First-principles data

* TaW<sub>3</sub>S<sub>8</sub> (space group Imm2): BEEF-vdW density of states within about 0.4 eV of the Fermi energy 0.243 states/eV per atom
* Ti<sub>3</sub>WO<sub>8</sub> (space group P2): vdW-DF-cx density of states within about 0.4 eV of the Fermi energy 0.592 states/eV per atom, spin polarization around the Fermi energy 21.69 %, maximum spin magnetic moment on a single atom 0.599 Bohr magnetons